DFT results

Au substituted at the Ni position in non-crystalline Ni50Ta50, averaged over the different sites; DFT (r2SCAN) (remark: this method missed its lab check; a learned potential made the glass; only 2 sites gave a value; sites were chosen for an easy hop of the host's atom); excess activation energy of vacancy-mediated hopping over Ni's own (hop barrier difference less vacancy binding): -0.22 eV
Zn substituted at the Ni position in non-crystalline Ni60Nb40, averaged over the different sites; PBEsol on r²SCAN geometries (remark: the same calculation in r2SCAN missed its lab check; a learned potential made the glass; only 2 sites gave a value; sites were chosen for an easy hop of the host's atom); excess activation energy of vacancy-mediated hopping over Ni's own (hop barrier difference less vacancy binding): -0.30 eV
Mg substituted at the Ni position in non-crystalline Ni50Zr50, averaged over the different sites; PBEsol on r²SCAN geometries (remark: the same calculation in r2SCAN missed its lab check; a learned potential made the glass; only 1 site gave a value; sites were chosen for an easy hop of the host's atom); excess activation energy of vacancy-mediated hopping over Ni's own (hop barrier difference less vacancy binding): -0.52 eV